1. Sc7Te(001) in Cmcm, top layer a half-occupied layer of ScTe, then Sc: DFT-r2SCAN work function φ 3.6 eV
2. BaCoP2O7 in P-1, neutral P vacancy, site 2i at 0.29 0.69 0.9, P-rich: r2SCAN+U energy of formation 11.3 eV
3. GaP, phosphorus vacancy next to a cadmium-on-gallium substitution: DFT-HSE06 total magnetic moment in charge state +2 0 Bohr magnetons, total magnetic moment in charge state 0 0 Bohr magnetons, total magnetic moment in charge state -1 1 Bohr magnetons, total magnetic moment in charge state -2 0 Bohr magnetons
4. CsOH·2H2O(110) in Pca21, top layer 2 H (out of OH2), then O2H2 (out of O2H4), a half-occupied layer of H, 2 H (out of O2H4), O (out of OH2) and OH: DFT-r2SCAN γ_surf 0.2 J/m^2